* monoclinic Zr6Ni2ON (space group #12): LDA (remark: doubtful: it includes the strain energy of another functional's geometry) energy of mixing from Zr3NiO and Zr3NiN in the Cmcm structure -5.239 meV/atom